formula & space group & theory & remark & ω$_{max}$(Γ) [1/cm] \\
\hline
NiPt$_{3}$Hf$_{4}$Ge$_{4}$ & R3m, rhombohedral & PET-OMat-S (machine-learned potential) & without LO-TO splitting & 243 \\
SrRa$_{2}$Br$_{6}$ & P$\bar{6}$2m, hexagonal & r²SCAN & without LO-TO splitting & 141 \\